Formula  Space group  Functional  Magnetic moment per atom [μ_B/atom]
AgSbP14  Pnma  r2SCAN  0.00
312 MAX phase SnTi3C2  -  r2SCAN  0.00
AlB2-type ZrB2  P6/mmm  PBE  0.00
OsB  P6_3/mmc  PBE  0.00
PtK  Cmcm  PBE  0.00
RbAs4O6I  P6/mmm  r2SCAN+rVV10  0.00
SnPbF8  Pmma  r2SCAN+rVV10  0.00
GaAgP2S6  C2  optB86b-vdW  0.00
W4MoC5  Amm2  r2SCAN  0.00
K3W2Mo4As6  I4/mmm  r2SCAN  0.00
Ti4Ge2N3  P-3m1  r2SCAN  0.00
Rh7Ga8  I4/mmm  r2SCAN  0.00